Formula  Symmetry  Case  Method  Result
HfN4Ti3  C2/m  biaxially strained by +4.5% in the (001) plane, cell otherwise fixed  revTPSS  density of states N(E) averaged over approximately E_F ± 0.2 eV 0.492 states/eV per atom
C4Nb5TiW2  Pm  under uniaxial strain of +1.6% in the [001] direction  GGA-PBE  density of states N(E) averaged over approximately E_F ± 0.4 eV 0.432 states/eV per atom